Calculated properties

Co4Hf2Si3Ge in Amm2
functional: optB88-vdW
calculated bandgap energy: 0.00 eV

thallous triiodide(010) surface in Pnma, No. 62, film thickness 12.4 Å
functional: HSE06
calculated bandgap energy: 2.60 eV

La₄Cu₄S₇O in R3m, No. 160
functional: PBEsol0
calculated bandgap energy: 3.25 eV

KLiMgO₂(100) surface in C2/m, No. 12, film thickness 9.3 Å
functional: HISS
calculated bandgap energy: 4.72 eV

K₂Pd₃Te₄(001) surface in Fmmm, No. 69, film thickness 13.5 Å
functional: optB88-vdW
calculated bandgap energy: 0.29 eV

MoNi₅(101̄0) surface in P6̄2m, No. 189, film thickness 7.5 Å
functional: LDA
calculated bandgap energy: 0.00 eV

Hf₃IrAl₃Si₂(101̄0) surface in P6̄2m, No. 189, film thickness 11.3 Å
functional: HSE06
calculated bandgap energy: 0.00 eV

Pd₂GeO₆ in C2/m, No. 12, free-standing 2D crystal, 3 ML
functional: HSEsol
calculated bandgap energy: 2.94 eV

LiTlHgTe₂(110) surface in C2/m, No. 12, film thickness 8.6 Å
functional: HISS
calculated bandgap energy: 2.03 eV

fergusonite gadolinium orthotantalate(110) surface in C2/c, No. 15, film thickness 14.4 Å
functional: HSEsol
calculated bandgap energy: 5.29 eV

Cu₄Ge in I4/m, No. 87
functional: HSEsol
calculated bandgap energy: 0.00 eV

Rh2In5 in C2/m, (100) surface, 13.2 Å film
functional: GGA-PBEsol
calculated bandgap energy: 0.00 eV

holmium dodecaboride(001) surface in Fm3̄m, No. 225, film thickness 3.7 Å
functional: GGA-PBEsol
calculated bandgap energy: 0.00 eV
experiment: bulk HoB12 (Fm-3m): band gap 0 eV (metallic, no gap)

IrRh₂Ni₅ in I4/mmm, No. 139
functional: r²SCAN
calculated bandgap energy: 0.00 eV

RhCo4Pt3 in C2/m, (010) surface, 4.0 Å film
functional: GGA-PBEsol
calculated bandgap energy: 0.00 eV

Sc₂RuIr, (110)-cut slab, ~9 Å thick, outermost Ir replaced by Pt
functional: r²SCAN
calculated bandgap energy: 0.00 eV

CaPb₂Te₃(010) surface in Immm, No. 71, film thickness 12.8 Å
functional: HSE12
calculated bandgap energy: 2.06 eV

In₂TeS in Pmn2₁, No. 31
functional: HSE06
calculated bandgap energy: 1.16 eV

Zr₆AlAs₂(101̄0) surface in P6̄2m, No. 189, film thickness 6.3 Å
functional: HSE06
calculated bandgap energy: 0.00 eV

Pt₁₀CdSbSi₂ in I4/mmm, No. 139
functional: HSE06
calculated bandgap energy: 0.00 eV

NbPd₇ in I4/mmm, No. 139
functional: r²SCAN
calculated bandgap energy: 0.00 eV

Cs₂SnCl₄Br₂(100) surface in I4/mmm, No. 139, film thickness 7.5 Å
functional: HSE06
calculated bandgap energy: 3.77 eV

MgTa2S4 in Pnnm
functional: LDA
calculated bandgap energy: 0.42 eV

Pt₂PdGe₄(101̄1) surface in R3̄m, No. 166, film thickness 10.2 Å
functional: HISS
calculated bandgap energy: 0.00 eV